Simulation summary

Calculations on antimony ad-atom on a free-standing GaSe sheet one layer thick with DFT-HSE06 (remark: not checked against measurements) yield a binding energy of the free neutral atom to the sheet (positive if bound) of 0.03 eV.
With rev-vdW-DF2, we obtain for an adatom of N on free-standing monolayer 1T-HfSe2 (remark: the same atoms are lower as another defect; not checked against measurements) a binding energy of the free neutral atom to the sheet (positive if bound) of 2.24 eV.
With DFT-HSE06, we obtain for Al_ad on free-standing ML β-As (remark: depends on the cell's size; not checked against measurements) a binding energy of the free neutral atom to the sheet (positive if bound) of 1.44 eV.
With DFT-HSE06, we obtain for a single-atom Ti adsorbate on free-standing puckered SnSe monolayer (remark: the same atoms are lower as another defect; not checked against measurements) a binding energy of the free neutral atom to the sheet (positive if bound) of 2.56 eV.